Computed values

TASK predicts that V_O near the a-Al2O3/β-Ga2O3(-201) interface (3.3 Å inside β-phase Ga2O3 from interface #1) (remark: one site in one model; the same calculation in HSE06 missed its lab check) has a thermodynamic transition level ε(+2/0) relative to the β-Ga2O3 VBM of 2.32 eV.